Computed values

Crystal, Space group, System, Theory, Remark, "E_seg at the site nearest the fault plane, negative for binding [eV]", "Minimum segregation energy among sites near the fault, negative if attractive [eV]"
scandium trialuminide (Al3Sc), "Pm-3m, #221", "Mg substituting for Al at the (111) antiphase boundary, 1/2[1-10] translation across the fault plane", PBEsol on rescaled r2SCAN geometries (VASP), not checked against measurements, 0.085, -0.256